Simulation summary

4H-carborundum, substitutional N on the C site next to substitutional O on the C site, 4H polytype, charge -1, on the C site with 4 Si at 1.89 Å and the C site with 4 Si at 1.88 to 1.90 Å, atom: Si with 1 O at 1.64 Å, 2 C at 1.87 to 1.89 Å and 2 Si at 2.34 to 2.64 Å, 1.6 Å from the defect by r2SCAN → QTAIM atomic charge of Si in the ground state 1.97 e, Δq_Bader(Si) relative to the pristine bulk -0.77 e